First-principles data

- Cu6Pd2Pt (space group #12): MACE-MPA-0 (machine-learned potential) lowest zone-center optical phonon frequency (negative if imaginary) 66.96 cm-1